r²SCAN gives La3Bi2Se (space group P-3m1, trigonal) a softest optical mode frequency at q = 0 (negative if unstable) of 61.01 1/cm.

LDA predicts that VS2 (space group P42/mnm) has an electronic density of states near the Fermi level (within about 0.4 eV) of 0.817 states/eV per atom.

r²SCAN predicts that a RuCoCu2Al5(010) slab (space group Imm2, orthorhombic) (film 12.3 angstroms in thickness) (remark: doubtful: it includes the strain energy of another functional's geometry) has a surface energy per unit area of 1.4 J/m².

LDA gives the (110) surface of Cr3Si4 (space group I4/mmm) (4.3 Å film) (remark: doubtful) a work function Φ of 4.5 eV.

HISS gives ScTiCu4Al2 (space group Fddd, orthorhombic) an electronic density of states near the Fermi level (within about 0.4 eV) of 0.234 states/eV per atom.

HSE predicts that Y8C3N (space group R-3m, rhombohedral) has an electronic density of states near the Fermi level (within about 0.4 eV) of 0.492 states/eV per atom.

HSEsol predicts that Sc substituting for Nb (site 1 of 5) in TiNb10 (space group C2/m) (1 in 30) has an electronic density of states near the Fermi level (within about 0.4 eV) of 1.160 states/eV per atom.

r²SCAN gives substitutional niobium on the tantalum site (Nb(Ta)) in TaNi3 (space group P6_3/mmc, hexagonal) (substitution level 1/6) an electronic density of states near the Fermi level (within about 0.4 eV) of 0.503 states/eV per atom.

HLE17 gives a nanosheet of ordered Sb2S0.5Te2.5 (space group Cm, monoclinic) (2-layer-thick film) (remark: doubtful) an electron affinity (EA) of 5.2 eV.

N12 predicts that the neutral boron vacancy (V(B)) (site 4 of 6) in FeCoNiB3 (space group Cm, monoclinic) (cell size N_atoms = 36) has an electronic density of states near the Fermi level (within about 0.4 eV) of 0.521 states/eV per atom, a spin polarisation of the electronic states near the Fermi level of -10.14 % and a largest on-site spin moment of 0.853 μ_B.

r²SCAN+rVV10 gives substitutional cobalt on the copper site (Co(Cu)) in ScCuHfSe4 (space group Imma, orthorhombic) (substitution level 1/4) a substitution energy E_sub of 0.6 eV.

r²SCAN predicts that a neutral Ca vacancy in CaNi2P2O8 (space group R-3) (52-atom cell) has an average outward relaxation of the first-neighbor shell around the defect of 0.118 Å and a maximum displacement of a host atom from its unrelaxed position of 0.280 Å.